Calculated properties

When the aqueous cleavage of the Si-P bond of Si(OH)3-PH2 (a cluster model of phosphorus-doped silicon) by HF (3 additional explicit water molecules, 1 M etchant, associative mechanism) is calculated with ωB97M-V/SMD//B3LYP-D4 (remark: this method missed its lab check), the E_elec(RC) rel. to isolated reactants is -35.0 kJ mol⁻¹, the ΔEel(separated reactants → TS1, Si–F formation + 2 H transfers) is -3.9 kJ mol⁻¹, the electronic energy of the intermediate adduct with respect to the isolated reactants is -34.9 kJ mol⁻¹, the electronic energy ΔEel of the second TS (H transfer with rupture of the Si–P bond) referenced to the infinitely separated reactants is -3.9 kJ mol⁻¹ and the electronic energy of the post-reactive complex measured from the reactants at infinite separation is -133.8 kJ mol⁻¹.

When Si-O bond rupture in Si(OH)F2-OH by HF accompanied by HCl in aqueous solution (microsolvated by 3 additional H2O, c(preassociated etchant) = 1 mol/L, associative path) is calculated with ωB97M-V/SMD//B3LYP-D4 (remark: this method missed its lab check), the E_elec(RC) rel. to isolated reactants is -41.5 kJ mol⁻¹, the relative electronic energy of TS1 (Si–F formation and H transfer, separated reactants set to zero) is -23.3 kJ mol⁻¹, the electronic energy of the first intermediate (adduct) relative to the separated reactants is -69.9 kJ mol⁻¹, the ΔE(TS2, H transfer) relative to separated reactants is -44.6 kJ mol⁻¹, the E_elec rel. to isolated reactants (2nd intermediate, adduct) is -70.5 kJ mol⁻¹ and the relative electronic energy of TS3 (Si-O scission, separated reactants set to zero) is -46.7 kJ mol⁻¹.

We ran ωB97M-V/SMD//B3LYP-D4 on the aqueous oxidation of the Si-H bond of SiH3-H by ClO⁻ (3 further explicit waters, etchant at 1 mol/L, multistep oxidation) (remark: this method missed its lab check) and found that its E_elec(RC) rel. to isolated reactants is -16.0 kJ mol⁻¹, its electronic energy of the intermediate adduct with respect to the isolated reactants is -3.8 kJ mol⁻¹, its electronic energy of the second transition state relative to the separated reactants (H-O forms, Si-H breaks and O-Cl breaks) is 44.5 kJ/mol and its electronic energy of the post-reactive complex measured from the reactants at infinite separation is -445.7 kJ mol⁻¹.

When the aqueous cleavage of the Si-N bond of Si(OPO(OH)2)(OH)2-NHSiH3 (a cluster model of nitride in phosphoric acid) by H3PO4 with H3O⁺ (3 further explicit waters, etchant at 1 mol/L, its parts already together, associative path) is calculated with ωB97M-V/SMD//B3LYP-D4 (remark: this method missed its lab check), the E_elec(RC) rel. to isolated reactants is -82.0 kJ mol⁻¹, the relative electronic energy of TS1 (Si–O formation and H transfer, separated reactants set to zero) is -72.7 kJ mol⁻¹, the electronic energy of the intermediate adduct with respect to the isolated reactants is -115.4 kJ mol⁻¹, the electronic energy of the second transition state (Si–N bond breaking) with respect to the isolated reactants is -79.6 kJ mol⁻¹ and the electronic energy of the post-reactive complex measured from the reactants at infinite separation is -155.3 kJ mol⁻¹.

When the cleavage by OH⁻ with N(CH3)4⁺ of the Si–N bond of Si(OSiH3)3–NHSiH3, a silicon oxynitride cluster, in aqueous medium (microsolvated by 3 additional H2O, c(preassociated etchant) = 1 mol/L, associative path) is calculated with ωB97M-V/SMD//B3LYP-D4 (remark: this method missed its lab check), the E_elec(RC) rel. to isolated reactants is -42.8 kJ mol⁻¹, the TS1 electronic energy relative to the free reactants (Si-O bond forms) is -49.8 kJ mol⁻¹, the electronic energy of the intermediate adduct with respect to the isolated reactants is -109.4 kJ mol⁻¹, the electronic energy change from the separated reactants to the second transition state, in which the Si–N bond is cleaved and 2 H transfers take place is -45.8 kJ mol⁻¹ and the electronic energy of the post-reactive complex measured from the reactants at infinite separation is -118.2 kJ mol⁻¹.

When the Si-N cleavage reaction in silicon nitride wet etching by aqueous OH⁻ (model cluster Si(OH)3-NHSiH3) (6 additional explicit water molecules, 1 M etchant, associative mechanism) is calculated with ωB97M-V/SMD//B3LYP-D4 (remark: this method missed its lab check), the E_elec(RC) rel. to isolated reactants is -87.2 kJ mol⁻¹, the ΔEel(separated reactants → TS1, Si–O formation + 2 H transfers) is -25.7 kJ mol⁻¹, the electronic energy of the first intermediate (adduct) relative to the separated reactants is -65.1 kJ mol⁻¹, the electronic energy of the transition state involving 2 hydrogen transfers (TS2) referenced to the infinitely separated reactants is -24.8 kJ mol⁻¹, the E_elec rel. to isolated reactants (2nd intermediate, adduct) is -59.9 kJ mol⁻¹ and the relative electronic energy of TS3 (Si-N scission, separated reactants set to zero) is -57.6 kJ mol⁻¹.

When aqueous-phase oxidation of the Ge-Ge bond of Ge(GeH3)2(OH)-GeH3 (Ge cluster model) by H2O2 + HCl (3 more explicit waters, c(etchant) = 1 mol/L, etchant preassembled, oxidation in one step) is calculated with ωB97M-V/SMD//B3LYP-D4 (remark: this method missed its lab check), the E_elec(RC) rel. to isolated reactants is -55.2 kJ mol⁻¹, the electronic energy of the transition state relative to the separated reactants (2 Ge-O bonds form, Ge-Ge breaks and O-O breaks) is 68.2 kJ/mol and the electronic energy of the post-reactive complex measured from the reactants at infinite separation is -426.5 kJ mol⁻¹.

We ran ωB97M-V/SMD//B3LYP-D4 on the aqueous cleavage of the Si-H bond of SiH(CH3)2-H (a cluster model of hydrogen-rich SiC or SiCO) by F⁻ (3 additional explicit water molecules, 1 M etchant, associative mechanism) (remark: this method missed its lab check) and found that its E_elec(RC) rel. to isolated reactants is -19.8 kJ mol⁻¹, its TS1 electronic energy relative to the free reactants (Si-F bond forms) is 23.8 kJ mol⁻¹, its electronic energy of the second transition state (Si–H bond breaking) with respect to the isolated reactants is 51.9 kJ mol⁻¹, its electronic energy change from the isolated reactants to the second intermediate (bond cleaved, center bearing a new group) is 44.3 kJ mol⁻¹, its electronic energy of the third saddle point (H transfer) relative to the separated-reactant limit is 58.4 kJ mol⁻¹ and its electronic energy of the post-reactive complex measured from the reactants at infinite separation is -45.6 kJ mol⁻¹.

When the Hf(OH)3-NH2 + HF reaction in water (Hf–N cleavage, cluster model of an oxidized Hf nitride surface) (3 additional explicit waters, etchant concentration 1 mol/L, via initial coordination of the entering group to the metal) is calculated with ωB97M-V/SMD//B3LYP-D4 (remark: this method missed its lab check; includes the metal's uptake of water; the metal may hold too few waters), the E_elec(RC) rel. to isolated reactants is -200.6 kJ mol⁻¹, the TS1 electronic energy relative to the free reactants (Hf-F bond forms) is -172.2 kJ mol⁻¹, the Eel(intermediate) − Eel(separated reactants) with the bond intact and a new non-H2O ligand on the metal is -235.2 kJ mol⁻¹, the electronic energy of the second transition state (Hf–N bond breaking) with respect to the isolated reactants is -194.6 kJ mol⁻¹ and the electronic energy of the post-reactive complex measured from the reactants at infinite separation is -230.2 kJ mol⁻¹.

When HF attack on a Si(GeH3)(OH)F-GeH3 cluster representing SiGe with Si–Ge bond rupture in aqueous medium (3 additional explicit water molecules, 1 M etchant, associative mechanism) is calculated with ωB97M-V/SMD//B3LYP-D4 (remark: this method missed its lab check), the E_elec(RC) rel. to isolated reactants is -36.7 kJ mol⁻¹, the ΔEel(separated reactants → TS1, Si–F formation + 2 H transfers) is -17.8 kJ mol⁻¹, the electronic energy of the first intermediate (adduct) relative to the separated reactants is -39.3 kJ mol⁻¹, the electronic energy of the second transition state (Si–Ge bond breaking) with respect to the isolated reactants is 7.7 kJ mol⁻¹, the electronic energy change from the isolated reactants to the second intermediate (bond cleaved, center bearing a new group) is -4.6 kJ mol⁻¹ and the relative electronic energy of TS3 (transfer of 2 H, separated reactants = 0) is 1.0 kJ mol⁻¹.

We ran ωB97M-V/SMD//B3LYP-D4 on Ga-O bond breaking by HF(aq) plus H3O⁺(aq) in Ga2O3 modeled as a Ga(OH)F(H2O)-OGa(OH)2(H2O) cluster (3 additional explicit water molecules, 1 M preassociated etchant, incoming ligand binds to the metal first) (remark: this method missed its lab check; includes the metal's uptake of water; the metal may hold too few waters; forms with a further bridge, which can be much lower, were left out) and found that its E_elec(RC) rel. to isolated reactants is -151.8 kJ mol⁻¹, its TS1 electronic energy relative to the free reactants (Ga-F bond forms) is -131.9 kJ mol⁻¹, its electronic energy of INT1 (scissile bond intact, new group other than water bound to the metal) relative to the isolated reactants is -177.1 kJ mol⁻¹, its ΔE(TS2, H transfer) relative to separated reactants is -126.7 kJ mol⁻¹, its second-intermediate electronic energy (bond not yet cleaved, incoming non-water group coordinated to the metal, zero at infinitely separated reactants) is -140.7 kJ mol⁻¹ and its relative electronic energy of TS3 (Ga-O scission, separated reactants set to zero) is -129.1 kJ mol⁻¹.

We ran ωB97M-V/SMD//B3LYP-D4 on the aqueous cleavage of the Si-Ge bond of SiH2-Ge on an edge of a ten-atom cage cut from silicon and capped with H, as on a (100) face, with Si elsewhere (a cluster model of SiGe) by F⁻ (3 further explicit waters, etchant at 1 mol/L, associative path) (remark: this method missed its lab check) and found that its E_elec(RC) rel. to isolated reactants is -27.4 kJ mol⁻¹, its TS1 electronic energy relative to the free reactants (Si-F bond forms) is -15.0 kJ mol⁻¹, its electronic energy of the first intermediate (adduct) relative to the separated reactants is -27.4 kJ mol⁻¹, its electronic energy change from the isolated reactants to the second intermediate (bond cleaved, center bearing a new group) is -15.9 kJ mol⁻¹, its electronic energy of the third TS with respect to the isolated reactants, Si-O bond forming coupled with H transfer is 28.8 kJ mol⁻¹ and its electronic energy of the post-reactive complex measured from the reactants at infinite separation is -72.1 kJ mol⁻¹.

When the aqueous cleavage of the Si-Ge bond of SiH2-Ge on an edge of a ten-atom cage cut from silicon and capped with H, as on a (100) face, with Si elsewhere (a cluster model of SiGe) by HF2⁻ (3 additional explicit water molecules, 1 M etchant, associative mechanism) is calculated with ωB97M-V/SMD//B3LYP-D4 (remark: this method missed its lab check), the E_elec(RC) rel. to isolated reactants is -26.2 kJ mol⁻¹, the TS1 electronic energy relative to the free reactants (Si-F bond forms) is -0.7 kJ mol⁻¹, the electronic energy of the first intermediate (adduct) relative to the separated reactants is -13.5 kJ mol⁻¹, the electronic energy change from the isolated reactants to the second intermediate (bond cleaved, center bearing a new group) is -4.2 kJ mol⁻¹, the electronic energy of the third saddle point (H transfer) relative to the separated-reactant limit is 15.2 kJ mol⁻¹ and the electronic energy of the post-reactive complex measured from the reactants at infinite separation is -91.3 kJ mol⁻¹.

When the aqueous cleavage of the Si-Si bond of SiH(OH)-Si on an edge of a ten-atom silicon cage capped with H, as on a (100) face (a cluster model of silicon), by F⁻ with NH4⁺ (microsolvated by 3 additional H2O, c(preassociated etchant) = 1 mol/L, associative path) is calculated with ωB97M-V/SMD//B3LYP-D4 (remark: this method missed its lab check), the E_elec(RC) rel. to isolated reactants is -50.8 kJ mol⁻¹, the TS1 electronic energy relative to the free reactants (Si-F bond forms) is -29.5 kJ mol⁻¹, the electronic energy of the first intermediate (adduct) relative to the separated reactants is -39.8 kJ mol⁻¹, the relative electronic energy of TS2 (Si–Si scission, separated reactants = 0) is -23.9 kJ mol⁻¹, the electronic energy change from the isolated reactants to the second intermediate (bond cleaved, center bearing a new group) is -30.2 kJ mol⁻¹ and the electronic energy of the third saddle point (H transfer) relative to the separated-reactant limit is -10.3 kJ mol⁻¹.

We ran ωB97M-V/SMD//B3LYP-D4 on hydrolytic Si–N scission mediated by aqueous NH3 in a Si(NH2)(OH)2-N(SiH3)2 cluster representing silicon nitride (3 additional explicit water molecules, 1 M etchant, associative mechanism) (remark: this method missed its lab check) and found that its E_elec(RC) rel. to isolated reactants is -52.9 kJ mol⁻¹, its relative electronic energy of TS1 (Si–O formation and H transfer, separated reactants set to zero) is -16.1 kJ mol⁻¹, its electronic energy of the first intermediate (adduct) relative to the separated reactants is -41.7 kJ mol⁻¹, its ΔE(TS2, H transfer) relative to separated reactants is -11.1 kJ mol⁻¹, its E_elec rel. to isolated reactants (2nd intermediate, adduct) is -64.5 kJ mol⁻¹ and its electronic energy of the third saddle point (H transfer) relative to the separated-reactant limit is -12.5 kJ mol⁻¹.

When the aqueous cleavage of the Si-O bond of SiF-O at a bridgehead of the cage Si(OSiH2O)3SiH (a cluster model of SiO2) by HF (3 further explicit waters, etchant at 1 mol/L, associative path) is calculated with ωB97M-V/SMD//B3LYP-D4 (remark: this method missed its lab check), the E_elec(RC) rel. to isolated reactants is -16.6 kJ mol⁻¹, the relative electronic energy of TS1 (Si–F formation and H transfer, separated reactants set to zero) is -1.3 kJ mol⁻¹, the electronic energy of the first intermediate (adduct) relative to the separated reactants is -29.7 kJ mol⁻¹, the ΔE(TS2, H transfer) relative to separated reactants is -18.4 kJ mol⁻¹, the E_elec rel. to isolated reactants (2nd intermediate, adduct) is -20.9 kJ mol⁻¹ and the relative electronic energy of TS3 (Si-O scission, separated reactants set to zero) is -20.9 kJ mol⁻¹.